Calculated properties

formula  symmetry  system  theory  remark  result
Cu4BiP10 (copper bismuth phosphide)  R3m  neutral P vacancy (V_P) (site 2 of 4), simulation box of 30 atoms  GGA-PBEsol  -  density of states N(E) averaged over approximately E_F ± 0.4 eV 0.223 states/eV per atom
intermetallic Fe4PdNi7  P-1  -  DFT-LDA  -  density of states N(E) averaged over approximately E_F ± 0.4 eV 1.137 states/eV per atom; spin polarisation near the Fermi level -48.50 %; maximum local spin moment 2.613 Bohr magnetons
RuIr2Co  I-4m2  neutral Ir vacancy (site 1 of 2), 32-atom cell  r²SCAN  -  density of states N(E) averaged over approximately E_F ± 0.4 eV 0.996 states/eV per atom; spin polarisation near the Fermi level -5.72 %; total magnetization of the cell 21.11 Bohr magnetons; maximum local spin moment 2.052 Bohr magnetons
Ta3WS6Se2  Imm2  Sb substituting for Se, 1 in 4  rVV10  -  density of states N(E) averaged over approximately E_F ± 0.4 eV 0.516 states/eV per atom
Y3MoC3  Cmcm  La substituting for Y (site 1 of 2), 16.7% La  optB86b-vdW  -  density of states N(E) averaged over approximately E_F ± 0.4 eV 0.399 states/eV per atom
HfZr3VN5 (hafnium zirconium vanadium nitride)  I4mm  neutral N vacancy (Vac_N) (next to 4 V and 2 Zr), simulation box of 50 atoms  r2SCAN+rVV10  not the ground state  density of states N(E) averaged over approximately E_F ± 0.4 eV 0.317 states/eV per atom; spin polarisation near the Fermi level 1.43 %; total magnetization of the cell 9.58 Bohr magnetons; maximum local spin moment 1.965 Bohr magnetons
Pt3Nb2S6Se4  P3m1  neutral S vacancy (V_S) (site 1 of 6), simulation box of 45 atoms  HSE06+D3(BJ)  -  density of states N(E) averaged over approximately E_F ± 0.4 eV 0.169 states/eV per atom
Ni2YbAsP  Fmm2  -  GGA-PBEsol  doubtful: it relaxed to a cell whose proportions differ from the given one's by over 8%  density of states N(E) averaged over approximately E_F ± 0.4 eV 1.985 states/eV per atom; G_Hill 64.64 GPa; Young's modulus (Voigt–Reuss–Hill average) 166.3 GPa; excess enthalpy over a mechanical mixture of I4/mmm YbNi2P2 and I4/mmm YbNi2As2 8.312 meV per atom; polycrystalline Poisson's ratio ν (Hill average) 0.286; longitudinal wave velocity of the polycrystalline aggregate 4.865 km/s